{"compound": "α-cristobalite SiO2(101) slab bearing 4.9 single silanols (≡Si-OH) per square nanometer of surface", "system": "band of the O-H stretch of OH bonded to Si (2 modes per cell) at the reacting site before the step O-SiMe3* + AlCl3 → O-AlCl2* + SiMe3Cl (earlier: SiMe3(NMe2) binds at O-H and loses NMe2 as HNMe2), 1.6 nm² cell", "method": "PBEsol", "remark": "not checked against measurements; rough, from few k-points", "in-plane infrared intensity I_x + I_y per cell [km/mol]": 570}
{"compound": "C substituting for N near the Si3N4/GaN interfaces on both polar faces", "system": "3.9 Å into the GaN from interface 1, the Ga face, (0001), of GaN against Si3N4", "method": "HSE06", "remark": "one site in one model; this method missed its lab check", "thermodynamic charge-state transition energy (0/-1) from the valence band top of GaN [eV]": 0.90}
{"compound": "amorphous In-Ga oxide (In:Ga = 1:2)", "system": "In atom (bonded to 5 O; 3.96 Å from the defect) at an O vacancy holding one H (charge -1; as H on metal; the missing O was bonded to 2 In and 1 Ga; nearest metals Ga at 1.6 Å, In at 2.4 Å, In at 2.5 Å, Ga at 3.2 Å and Ga at 3.4 Å)", "method": "r2SCAN", "remark": "such values missed their lab check, which had only other elements; a learned potential made the glass; metals trap two of the electrons, and in HSE06 such forms are almost never as stable as charge +1; includes a lasting rearrangement of the glass", "indium-115 quadrupolar coupling C_Q [MHz]": 216, "electric field gradient asymmetry parameter": 0.70}
{"compound": "a free-standing (101) film of 8 cation layers cut from non-polar orthorhombic (Pbcn) Hf0.5Zr0.5O2", "system": "indexed on a 4.9 × 5.7 × 5.2 Å cell, Hf and Zr in alternate planes, with 2 H2O taken up on each face per 41 Å² cell", "method": "r2SCAN+rVV10", "remark": "not checked against measurements; it may have no barrier to the lower form; sensitive to the arrangement of H; only metastable", "interplanar spacing of cation planes 1 and 2, indexed from the surface with the higher vacuum energy level [Å]": 1.594, "interplanar spacing of cation planes 2 and 3, indexed from the surface with the higher vacuum energy level [Å]": 1.903, "interplanar spacing of cation planes 3 and 4, indexed from the surface with the higher vacuum energy level [Å]": 1.745, "interplanar spacing of cation planes 4 and 5, indexed from the surface with the higher vacuum energy level [Å]": 1.810, "interplanar spacing of cation planes 5 and 6, indexed from the surface with the higher vacuum energy level [Å]": 1.758, "interplanar spacing of cation planes 6 and 7, indexed from the surface with the higher vacuum energy level [Å]": 1.876}
{"compound": "a-HfO2 (6.7 OH/nm²)", "system": "intact adsorbed 3-hexyne, coverage 0.84 per nm²", "method": "r2SCAN on r2SCAN+rVV10 geometries", "remark": "one small patch, and a learned potential made the glass", "vacuum-level shift upon adsorption (vs. the adsorbate-free surface) [eV]": -0.15}
{"compound": "clean Si(111)-(2×2) with adatoms", "system": "reaction H2Se(g) → SeH* + H* (dissociative adsorption; SeH goes to the Si adatom and H to the Si rest atom) at an adatom and the nearest rest atom (bare Si and bare Si), 1.54 nm² cell", "method": "r2SCAN+rVV10", "remark": "not checked against measurements; its electronic state is in doubt; the surface has already gained unpaired spins", "ΔE_ads before reaction (negative if bound) [eV]": -0.35}
{"compound": "amorphous In-Zn-O with In:Zn = 1:3", "system": "Zn atom (bonded to 4 O at 1.93 to 2.03 Å), defect-free, quenched sample 6", "method": "LAK on r2SCAN geometries", "remark": "such values missed their lab check; a learned potential made the glass", "⁶⁷Zn quadrupole coupling constant (C_Q) [MHz]": 25.5}
{"compound": "amorphous Ta4N5 with one Ta atom replaced by Bi", "system": "mean over sites", "method": "RPBE on r2SCAN geometries", "remark": "not checked against measurements; a learned potential made the glass; some hops differ from the host atom's; only 2 sites gave a value; sites were chosen for an easy hop of the host's atom", "binding energy to a neighboring Ta vacancy (positive = attractive) [eV]": -0.07, "vacancy-hop activation energy relative to Ta self-diffusion (migration barrier difference minus binding energy) [eV]": -0.04}
{"compound": "amorphous InGaZnO_x (In/Ga/Zn molar ratio 2/1/3)", "system": "O atom (bonded to 1 In, 1 Ga and 2 Zn; 3.09 Å from the defect) at interstitial H (charge -1; as a hydroxyl; nearest metals Zn at 2.5 Å, Zn at 2.6 Å, In at 2.8 Å, Ga at 3.0 Å and In at 3.2 Å)", "method": "r2SCAN", "remark": "not checked against measurements; a learned potential made the glass; it may ionize in a larger cell; metals trap two of the electrons, and in HSE06 such forms are almost never as stable as charge +1; includes a lasting rearrangement of the glass; without the cell's charged background, about 0.2 eV higher per unit of positive charge; with the core hole its sign may differ", "initial-state contribution to the O 1s binding energy shift from the average over O atoms in the defect-free film [eV]": 0.15, "initial-state chemical shift of the O 1s XPS binding energy from the same atom's defect-free value [eV]": 0.34}
{"compound": "wet-etch step in which aqueous OH⁻ breaks the Si-Ge bond of the SiGe cluster model Si(OH)F2-GeH3", "system": "3 further explicit waters, etchant at 1 mol/L, associative path", "method": "r2SCAN-D4/SMD//B3LYP-D4", "remark": "this method missed its lab check", "complexation free energy at 25 °C (reactant complex minus separated reactants) [kJ/mol]": -35.9, "Gibbs activation energy ΔG‡ of TS1 measured from the separate reactants (2 H transfers with formation of the Si-O bond, 25 °C) [kJ/mol]": 7.4, "G_rel of the 1st intermediate (adduct, T = 25 °C, referenced to separated reactants) [kJ/mol]": -51.5, "Gibbs free energy of TS2 (Si–Ge bond cleavage) relative to the separated reactants at 25 °C [kJ/mol]": -23.2, "Gibbs energy of the 2nd intermediate with respect to the infinitely separated reactants at 25 °C (bond ruptured, new group attached to the centre) [kJ/mol]": -56.0, "Gibbs free energy of TS3 (H transfer) relative to the separated reactants at 25 °C [kJ/mol]": -58.0}
{"compound": "decomposition of CH2C(O)CHCCH* to CH2CCHCCH* + O* on the Al/Ir termination of IrAl(110) in the presence of preadsorbed aluminum (11.7 atoms/nm²)", "system": "1.02 nm² cell", "method": "RPBE//rev-vdW-DF2", "remark": "not checked against measurements; the surface itself rearranges; an adsorbed state may be short-lived", "reaction energy E_rxn, non-interacting separate adsorbates [eV]": -0.57}
{"compound": "Ga7AlAs8", "space_group": "F-43m", "system": "substitutional Fe on the Ga site, an ordered alloy, on the 24g site with 4 As neighbours at a mean 2.46 Å", "method": "DD-RSH-CAM", "remark": "this method missed its lab check on levels", "0–0 transition energy for electron capture starting from charge state 0 [eV]": 1.27, "d_FC (electron capture, initial charge state 0) [eV]": 0.09, "free-to-bound emission peak (radiative electron capture, initial q = 0) [eV]": 1.17, "emission FWHM at 300 K for electron capture in charge state 0 [eV]": 0.16}